DFT results

formula  space group  system  functional  remark  fault energy per unit area [mJ/m²]
SiC  F-43m  coherent twin boundary on (111), a rotation twin  HSE06 on r2SCAN geometries  not checked against measurements  -6.4